DFT results

compound; space group; method; result
K₂TeI₄Cl₂; C2/m, monoclinic; r²SCAN+rVV10; computed Eg 1.7 eV
Mg₆Au₅In; Immm, orthorhombic; r²SCAN; "lightness (L*) 95; a* 0.00; CIELAB b* (+ yellow, − blue) 0.00; chroma in the CIE L*a*b* colour space 0.00"
YbPd₃B; Pm3̄m, cubic; r²SCAN; "electric field gradient (EFG) Vzz at palladium nuclei -5.62 ×10²¹ V/m²; ηQ(Pd) 0.03; absolute value of the nuclear quadrupole coupling constant of palladium 89.7 MHz; max. NQR freq. (Pd) 26.9 MHz; electric field gradient (EFG) Vzz at boron nuclei 0.01 ×10²¹ V/m²"
TlGd₂CuS₄; Cmcm, orthorhombic; r²SCAN; "electric field gradient (EFG) Vzz at copper nuclei -2.06 ×10²¹ V/m²; ηQ(Cu) 0.63; absolute value of the nuclear quadrupole coupling constant of copper 11.0 MHz; max. NQR freq. (Cu) 5.83 MHz"
Cu₃SnS₄; P4̄3m, cubic; r²SCAN; "unscreened plasma energy of the conduction electrons 2.96 eV; first (lowest) plasmon energy 1.26 eV; width of the transparent window on the high-energy side of the plasmon 0.00 eV; solar absorptance of an opaque sample 70 %; daylight transmission at 10 nm thickness 71 %; average imaginary part of the interband relative permittivity (800–2500 nm) 3.7"
KErP₄O₁₂; P2₁, monoclinic; r²SCAN; "effective mass of electrons at an angle of 9° to the normal of the (100) plane 0.51 m0; electron effective mass along b 0.54 m0; electron mass 9° off the c-axis 0.56 m0"
ZrPd₆Au; P4/mmm, tetragonal; r²SCAN; "ε1 at 633 nm 7.8; Im(ε) at 633 nm 27"
TaNb₆Mo₅; Cmmm, orthorhombic; r²SCAN; "plasma energy ħω_p 6.60 eV; root-mean-square Fermi velocity 6.64 ×10⁵ m/s; figure of merit ρ0λ 8.11 ×10⁻¹⁶ Ω m²; lowest Drude plasma frequency 6.01 eV; maximum plasma frequency 7.41 eV; resistivity × MFP along the best axis 6.62 ×10⁻¹⁶ Ω m²"
Sr₂Pt₃Au₄; Fmmm, orthorhombic; r²SCAN; "volume-normalized absorption cross section of a small nanosphere in water (400–700 nm) 17 μm²/μm³; volume-normalized absorption cross section of a small nanosphere in water (700–1350 nm) 5.0 μm²/μm³"
WFeRh2; I4/mmm; r²SCAN; "volume-normalized absorption cross section of a small nanosphere in water (400–700 nm) 7.8 μm²/μm³; volume-normalized absorption cross section of a small nanosphere in water (700–1350 nm) 3.6 μm²/μm³"
La₃Al₂MoO₉; P3̄m1, trigonal; r²SCAN+U; "density-of-states mass of conduction electrons 0.93 m0; effective conduction band density of states (300 K) 2.3e+19 cm^-3; energy difference from the first conduction band to the next with the same spin 0.00 eV; hole effective mass 3.7 m0; m*_DOS,h 8.1 m0; valence-band effective DOS at room temperature 5.7e+20 cm^-3"
La₂US₅; Pnma, orthorhombic; r²SCAN; effective mass of electrons 1.20 m0
Tl₄Y₃NpS₈; R3̄m, rhombohedral; r²SCAN+rVV10; absolute value of the spin moment μS at the Np site (SOC included) 3.42 Bohr magnetons
Sc₂Co₂Sn; Cmmm, orthorhombic; r²SCAN; "Sc 3d partial density of states at the Fermi level per eV per Sc atom 0.39; Co 3d partial density of states at the Fermi level per eV per Co atom 0.36; Sn 5s partial density of states at the Fermi level per eV per Sn atom 0.026; Sn 5p partial density of states at the Fermi level per eV per Sn atom 0.29"
Ta4BP; P4/mcc; r²SCAN; "unscreened plasma energy of the conduction electrons 3.73 eV; minimum unscreened plasma energy over polarizations 3.34 eV; first (lowest) plasmon energy 22.44 eV; solar absorptance of an opaque sample 42 %; daylight transmission at 10 nm thickness 20 %; hyperbolic window width 0.00 eV"
Hf₃Zr₃MnTe₂; P6̄2m, hexagonal; r²SCAN; "magnetic moment on the hafnium atom -0.07 Bohr magnetons; magnetic moment on the zirconium atom 0.07 Bohr magnetons; magnetic moment on the manganese atom 2.55 Bohr magnetons"
Cr₃O₅; C2/c, monoclinic; r²SCAN+U; "⟨q_Bader⟩(Cr) 1.94 e; ⟨q_Bader⟩(O) -1.17 e"
Ba₅Mn₃O₁₂Cl apatite; -; r²SCAN+U; effective mass of electrons 11.00 m0
MgPo(BO₃)₂; R3̄, rhombohedral; r²SCAN; "electric field gradient (EFG) Vzz at magnesium nuclei -0.41 ×10²¹ V/m²; ηQ(Mg) 0.00; absolute value of the nuclear quadrupole coupling constant of magnesium 1.96 MHz; max. NQR freq. (Mg) 0.587 MHz; electric field gradient (EFG) Vzz at boron nuclei 2.72 ×10²¹ V/m²; ηQ(B) 0.00"
Zr₅CrSb₂; I4/mcm, tetragonal; r²SCAN; "Zr 4d partial density of states at the Fermi level per eV per Zr atom 0.91; Cr 3d partial density of states at the Fermi level per eV per Cr atom 0.66; Sb 5s partial density of states at the Fermi level per eV per Sb atom 0.012; Sb 5p partial density of states at the Fermi level per eV per Sb atom 0.090"
Y₆Ir₅Zn; Immm, orthorhombic; r²SCAN; computed band gap in the presence of spin-orbit coupling 0.00 eV
CaSc₂Zr₃N₆; C2/m, monoclinic; r²SCAN; computed Eg 0.0 eV
Hf₄C₂SbP; P6̄m2, hexagonal; r²SCAN; ΔHf -1.0 eV atom⁻¹
tetragonal BiCoO₃; P4mm, tetragonal; r²SCAN+U; "density-of-states mass of conduction electrons 3.0 m0; effective conduction band density of states (300 K) 1.3e+20 cm^-3; energy difference from the first conduction band to the next with the same spin 0.04 eV; hole effective mass 1.3 m0; m*_DOS,h 2.5 m0; valence-band effective DOS at room temperature 9.9e+19 cm^-3"